{"compound": "Pt2Te2SeS", "space_group": "Pm, no. 6", "method": "DFT-PBEsol", "remark": "doubtful: it relaxed to a cell whose proportions differ from the given one's by over 8%", "volume [Å³ per atom]": 21.1}
{"compound": "AgIr2Ru3", "space_group": "P3m1, no. 156", "method": "optB88-vdW", "energy of formation [eV per atom]": 0.13}
{"compound": "Mo3C2", "space_group": "R-3c, no. 167", "method": "DFT-r2SCAN", "remark": "doubtful", "resistivity at 300 K [μΩ cm]": 99.0, "observed": "Mo3C2 (phase not stated): resistivity 49 μΩ cm (298 K)"}
{"compound": "GeSi2", "space_group": "I41/amd", "method": "GFN1-xTB (tight binding)", "calculated band gap [eV]": 0.17}
{"compound": "NiAs-type SnIr", "system": "ε_biax = +1% in the (11-20) plane", "method": "MACE-MPA-0 (machine-learned potential)", "remark": "without LO-TO splitting", "top optical phonon [cm⁻¹]": 157}
{"compound": "PbZnAsSb", "space_group": "Cc, no. 9", "method": "r2SCAN+SOC", "density of states within about 0.2 eV of the Fermi level [states/eV per atom]": 0.065}
{"compound": "CuNiAl", "space_group": "P4mm, no. 99", "method": "BEEF-vdW", "density of states within about 0.2 eV of the Fermi level [states/eV per atom]": 0.517}
{"compound": "Cs2FrI3Cl6", "space_group": "C2/m, no. 12", "method": "DFT-HSE06", "volume [Å³ per atom]": 38.2}